First-principles data

Crystal, Symmetry, Case, Theory, Remark, Surface formation energy [J/m²]
orthorhombic MgOsO₄, Cmmm, "(010) face, 13.0 Å slab", MS-B86bl, -, 0.6
tetragonal BaRuP, P4/nmm, "(101) face, 3.7 Å slab", GGA-PBEsol, -, 1.0
RhPt8Pd2, C2/m, "(001) surface, 5.9 Å film", r2SCAN+D3(BJ)-ATM, -, 2.2
rhombohedral Sc₄Ag₂CuAl, R-3m, "(11-20) face, 11.8 Å slab", HSE, doubtful: it includes the strain energy of another functional's geometry, 1.3